r2SCAN+rVV10 predicts that the band of the O-H stretch of weakly hydrogen-bonded OH bonded to Hf and Si (one mode per cell) at the reacting site after the step O-HfI3* + H2S → O-HfI2(SH)* + HI (earlier: HfI4 binds at O-H and loses I as HI) on SiO₂(101) (α-cristobalite, 4.9 single silanols/nm²) (1.6 nm² supercell) (remark: such values missed their lab check in r2SCAN+rVV10; the product may have lower forms; rough for a hydrogen-bonded group) has a Morse estimate of the anharmonic vibrational wave number of 3400 cm^-1.
r2SCAN on HSE06 geometries predicts that a S_O-Lu_Hf pair in monoclinic HfO₂ (P2₁/c, No. 14) (charge 0, spin 1/2, on the O site with 3 Hf at a mean 2.08 Å, about C1 symmetry, nucleus: O with 3 Hf at 2.12 to 2.24 Å and 1 Lu at 2.29 Å, 2.89 Å from the atom with the most spin) (remark: this charge is never the stable one; in a test radical the isotropic part was over 25% off the all-electron value) has an a_iso(¹⁷O) of -17.1 MHz and an anisotropic part b of the ¹⁷O hyperfine interaction (A∥ = a_iso + 2b) of -6.96 MHz.